Computed values

TlCrGeS3 [P21/m] by DFT-r2SCAN => centroid of the occupied Ge 4s PDOS (E_VBM = 0) -8.09 eV, 4p-projected electron count per Ge site in the occupied bands 2.2, 3p-projected electron count per S site in the occupied bands 4.6, centroid of the occupied S 3p PDOS (E_VBM = 0) -3.66 eV
olivine Mn2GeS4 by DFT-r2SCAN => centroid of the occupied S 3p PDOS (E_VBM = 0) -3.47 eV
LiInTeS [Cc] by r2SCAN+rVV10 => centroid of the occupied Te 5p PDOS (E_VBM = 0) -1.53 eV, 3p-projected electron count per S site in the occupied bands 4.9, centroid of the occupied S 3p PDOS (E_VBM = 0) -2.41 eV
monoclinic Cs2TlAsCl6 [P2_1/c] by r2SCAN+rVV10 => centroid of the occupied As 4s PDOS (E_VBM = 0) -10.44 eV, 4p-projected electron count per As site in the occupied bands 2.2, 3p-projected electron count per Cl site in the occupied bands 5.5, centroid of the occupied Cl 3p PDOS (E_VBM = 0) -3.41 eV
orthorhombic Ba2TaAs3 [Cmce] by r2SCAN+rVV10 => centroid of the occupied As 4p PDOS (E_VBM = 0) -2.01 eV
monoclinic BGSe (BaGa4Se7) [Pc] by r2SCAN+rVV10 => centroid of the occupied Se 4p PDOS (E_VBM = 0) -2.09 eV
monoclinic BaSr2PbI8 [P2/m] by r2SCAN+rVV10 => centroid of the occupied I 5p PDOS (E_VBM = 0) -1.23 eV
monoclinic RbNa3Ga4Se6 [C2/m] by r2SCAN+rVV10 => centroid of the occupied Se 4p PDOS (E_VBM = 0) -2.37 eV